First-principles data

CrNiAl2 [P4/mmm] was studied in PBEsol+SOC, where its density of states N(E) averaged over approximately E_F ± 0.2 eV equals 0.570 states/eV per atom, its maximum site-projected spin moment equals 2.058 μB and its maximum absolute local orbital moment equals 0.002 μB.
Within LDA, HfTaSnS6 [P3m1] (fixed HfTaSnSe6 cell) is found to have a density of states N(E) averaged over approximately E_F ± 0.2 eV of 0.303 states/eV per atom.
Ta4VFe5 [P4/mmm] was studied in BEEF-vdW (remark: doubtful), where its density of states N(E) averaged over approximately E_F ± 0.2 eV equals 0.846 states/eV per atom, its spin polarization ratio near the Fermi energy equals 66.80 % and its maximum site-projected spin moment equals 1.412 μB.
Within LDA, WSnTe4 [Cm] is found to have a density of states N(E) averaged over approximately E_F ± 0.2 eV of 0.573 states/eV per atom.
La2V2C3 [C2/m] was studied in GAM, where its density of states N(E) averaged over approximately E_F ± 0.2 eV equals 0.668 states/eV per atom.
Within BLYP, NbSi2O6 [P-31m] (+0.75% [0001] uniaxial strain) is found to have a density of states N(E) averaged over approximately E_F ± 0.2 eV of 0.635 states/eV per atom.
HfAuGa [P-62m] was studied in HSE06, where its density of states N(E) averaged over approximately E_F ± 0.2 eV equals 0.414 states/eV per atom.
Within LDA, CrCo4Al3 [P4/mmm] is found to have a density of states N(E) averaged over approximately E_F ± 0.2 eV of 0.674 states/eV per atom, a spin polarization ratio near the Fermi energy of 63.11 % and a maximum site-projected spin moment of 1.343 μB.
Within rev-vdW-DF2, rutile NbO2 [P42/mnm] is found to have a density of states N(E) averaged over approximately E_F ± 0.2 eV of 0.532 states/eV per atom.
Mg2Zr2NiPdIn2 [P-4m2] was studied in LDA, where its density of states N(E) averaged over approximately E_F ± 0.2 eV equals 0.430 states/eV per atom.
Within v2-sregTM, NiCuAg [Imma] (at 4.5 GPa) is found to have a density of states N(E) averaged over approximately E_F ± 0.2 eV of 0.695 states/eV per atom.
Mo4AgGeC2 [P-6m2] was studied in PBEsol, where its density of states N(E) averaged over approximately E_F ± 0.2 eV equals 0.547 states/eV per atom, its isotropic shear modulus μ (Hill approximation) equals 83.73 GPa, its E_VRH equals 221.9 GPa, its elastic modulus C11 equals 334.6 GPa, its elastic modulus C12 equals 123.1 GPa and its elastic modulus C13 equals 170.2 GPa.